Computed values

When cubic perovskite OsBaO₃ (at a pressure of 8 GPa) is calculated with hybrid DFT (HSE06), the density of states within about 0.2 eV of the Fermi level is 0.635 states/eV per atom.

When Ca3MgCu2 in P4/mmm (+0.5% biaxial strain in the (100) plane) is calculated with DFT-LDA, the density of states within about 0.2 eV of the Fermi level is 0.815 states/eV per atom, the energy relative to the unstrained cell is 0.237 meV/atom and the mean in-plane stress, positive in tension is 0.337 GPa.

We ran revTPSS on AuCuLa₂ in Amm2 and found that its density of states within about 0.2 eV of the Fermi level is 0.885 states/eV per atom and its mean Fermi velocity is 3.058 10⁵ m/s.

We ran DFT (PBEsol) on LaAu2Al in R-3m and found that its density of states within about 0.2 eV of the Fermi level is 0.808 states/eV per atom, its mean Fermi velocity is 4.469 10⁵ m/s, its shear modulus (Hill average) is 27.43 GPa, its Young's modulus (Hill average) is 74.92 GPa, its elastic constant C11 is 148.2 GPa and its elastic constant C12 is 76.27 GPa.

When Cd4Pt2InAl in P-6m2 is calculated with hybrid DFT (HSE06), the density of states within about 0.2 eV of the Fermi level is 0.196 states/eV per atom.

We ran hybrid DFT (HSE06) on Fe3Co4Ge in P4/mmm (at 4 GPa) and found that its density of states within about 0.2 eV of the Fermi level is 0.129 states/eV per atom, its spin polarisation near the Fermi level is 99.52 % and its largest spin moment on one atom is 3.323 μB.

When Ni₂TiTaGe₄ in P4mm (at a pressure of 10 GPa) is calculated with PBEsol+SOC, the density of states within about 0.2 eV of the Fermi level is 0.734 states/eV per atom, the largest spin moment on one atom is 0.150 μB and the largest orbital moment on one atom, in size is 0.016 μB.

We ran HSEsol+SOC on ZrAuZnSn in Pmmm and found that its density of states within about 0.2 eV of the Fermi level is 0.264 states/eV per atom and its mean Fermi velocity is 7.819 10⁵ m/s.

When ZrNi4Cu in F-43m is calculated with DFT (r2SCAN), the density of states within about 0.2 eV of the Fermi level is 0.565 states/eV per atom, the Drude plasma energy (mean over directions) is 3.828 eV and the resistivity times mean free path, ρλ (mean over directions) is 11.93 10⁻¹⁶ Ω m².

When rock-salt TaC (-1.5% equibiaxial strain in (110)) is calculated with MS-PBEl, the density of states within about 0.2 eV of the Fermi level is 0.298 states/eV per atom, the mean Fermi velocity is 9.907 10⁵ m/s, the energy relative to the unstrained cell is 10.37 meV/atom and the mean in-plane stress, positive in tension is -10.47 GPa.

When Pb₂Sn₂CGe₃ in Pmm2 is calculated with DFT (PBEsol), the density of states within about 0.2 eV of the Fermi level is 0.206 states/eV per atom, the shear modulus (Hill average) is 24.59 GPa, the Young's modulus (Hill average) is 64.25 GPa, the Poisson's ratio (Hill average) is 0.307, the longitudinal speed of sound in a polycrystal is 3.568 km/s and the transverse speed of sound in a polycrystal is 1.885 km/s.

We ran optB86b-vdW on α-Pd₃Nb (under biaxial strain of -1.5% in the (110) plane, other dimensions fixed) and found that its density of states within about 0.2 eV of the Fermi level is 0.477 states/eV per atom, its mean Fermi velocity is 4.566 10⁵ m/s, its energy relative to the unstrained cell is 11.46 meV/atom and its mean in-plane stress, positive in tension is -8.227 GPa.

We ran DFT (PBEsol) on AlZnCuTi in Pmmm (constrained to the TiAuZnAl lattice) and found that its density of states within about 0.2 eV of the Fermi level is 0.755 states/eV per atom and its mean Fermi velocity is 3.465 10⁵ m/s.

We ran DFT (PBEsol) on W₃Ta₂C₂N₃ in P3m1 and found that its density of states within about 0.2 eV of the Fermi level is 0.211 states/eV per atom, its shear modulus (Hill average) is 248.8 GPa, its Young's modulus (Hill average) is 613.2 GPa, its elastic constant C11 is 697.2 GPa, its elastic constant C12 is 206.4 GPa and its elastic constant C13 is 199.7 GPa.

Experiment gives GaMnCo2 (Fm-3m) an ordered moment of 3 μB (L21, for Mn). We ran DFT (PBEsol) on Heusler GaMnCo₂ in Fm-3m and found that its density of states within about 0.2 eV of the Fermi level is 0.557 states/eV per atom, its mean Fermi velocity is 1.899 10⁵ m/s, its spin polarisation near the Fermi level is 75.41 % and its largest spin moment on one atom is 2.642 μB.

We ran DFT (PBEsol) on ScRhAgAu in Pmmm and found that its density of states within about 0.2 eV of the Fermi level is 0.132 states/eV per atom, its shear modulus (Hill average) is 68.52 GPa, its Young's modulus (Hill average) is 179.8 GPa, its Drude plasma energy (mean over directions) is 3.074 eV, its resistivity times mean free path, ρλ (mean over directions) is 36.44 10⁻¹⁶ Ω m² and its Poisson's ratio (Hill average) is 0.312.

When Zr₆Ge₂Al in P-62m is calculated with SCAN, the density of states within about 0.2 eV of the Fermi level is 1.039 states/eV per atom.

When Ga₂Al₂Y in I4/mmm is calculated with N12, the density of states within about 0.2 eV of the Fermi level is 0.562 states/eV per atom.

We ran r2SCAN+SOC on AlCuPt₂ in P4/mmm and found that its density of states within about 0.2 eV of the Fermi level is 0.194 states/eV per atom.

We ran DFT (r2SCAN) on RuTi₆Te₂ in P-62m and found that its density of states within about 0.2 eV of the Fermi level is 0.942 states/eV per atom.

When Ni₂Pt₃ in C2/m (constrained to the Rh₃Ni₂ lattice) is calculated with HISS, the density of states within about 0.2 eV of the Fermi level is 0.333 states/eV per atom, the spin polarisation near the Fermi level is -37.95 % and the largest spin moment on one atom is 1.026 μB.

When Sc2SbBi in P63/mmc (+1% biaxial strain in the (0001) plane) is calculated with BEEF-vdW, the density of states within about 0.2 eV of the Fermi level is 0.232 states/eV per atom, the energy relative to the unstrained cell is 1.467 meV/atom and the mean in-plane stress, positive in tension is 0.853 GPa.

When cubic V₃Si is calculated with hybrid DFT (HSE06), the density of states within about 0.2 eV of the Fermi level is 1.052 states/eV per atom.

We ran optB88-vdW on GaRhMg in P-62m and found that its density of states within about 0.2 eV of the Fermi level is 0.367 states/eV per atom.

When Pd₂SrGeP in I4mm is calculated with optB88-vdW, the density of states within about 0.2 eV of the Fermi level is 0.471 states/eV per atom.

When Mg6Zn2N in P4/mmm is calculated with SG4, the density of states within about 0.2 eV of the Fermi level is 0.285 states/eV per atom.

We ran DFT (r2SCAN) on Al₂CuTi in P4/mmm and found that its density of states within about 0.2 eV of the Fermi level is 0.436 states/eV per atom, its mean Fermi velocity is 4.892 10⁵ m/s, its shear modulus (Hill average) is 83.43 GPa, its Young's modulus (Hill average) is 205.2 GPa, its elastic constant C11 is 216.7 GPa and its elastic constant C12 is 78.71 GPa.

We ran optB86b-vdW on Ta₂NbHfC₄ in P2/m and found that its density of states within about 0.2 eV of the Fermi level is 0.330 states/eV per atom.

We ran HSE12 on HfYB₄ in P6/mmm and found that its density of states within about 0.2 eV of the Fermi level is 0.171 states/eV per atom, its shear modulus (Hill average) is 225.4 GPa, its Young's modulus (Hill average) is 500.8 GPa, its elastic constant C11 is 536.0 GPa, its elastic constant C12 is 39.49 GPa and its elastic constant C13 is 86.89 GPa.

When VMoTi₂N₄ in P3m1 (constrained to the Cr₂MoVN₄ lattice) is calculated with LAK, the density of states within about 0.2 eV of the Fermi level is 0.622 states/eV per atom.

We ran WC on CuRhAg₂ in P4mm and found that its density of states within about 0.2 eV of the Fermi level is 0.992 states/eV per atom, its mean Fermi velocity is 3.166 10⁵ m/s, its spin polarisation near the Fermi level is -12.31 % and its largest spin moment on one atom is 0.218 μB.

When Ge₅C₃ in Cm (+2% equibiaxial strain in (001)) is calculated with DFT-LDA, the density of states within about 0.2 eV of the Fermi level is 0.093 states/eV per atom, the energy relative to the unstrained cell is 7.521 meV/atom and the mean in-plane stress, positive in tension is 4.388 GPa.